DFT results

AgCuF8 (space group C2/m, #12) was studied in DFT (PBE), where its mass density equals 3.44 g/cm^3, its E_coh equals 2.42 eV per atom and its electronic DOS g(EF) equals 0.63 per eV per atom. GePd2Y (space group Pnma, #62) was studied in r2SCAN meta-GGA, where its mass density equals 8.53 g/cm^3, its E_compound − E_competing phases equals -14 meV/atom, its E_coh equals 4.99 eV per atom and its electronic DOS g(EF) equals 0.34 per eV per atom. Cl2F5Fe2Rb (space group I4/mmm, #139) was studied in r2SCAN meta-GGA, where its largest atomic magnetic moment equals 3.87 μ_B, its saturation magnetization equals 0.00 T and its energy advantage of parallel spin alignment over the best alternative arrangement equals -115 meV per magnetic atom. Within r²SCAN+U+rVV10, K2WCl6 (space group I4/mmm) is found to have a volume of 26 Å³/atom.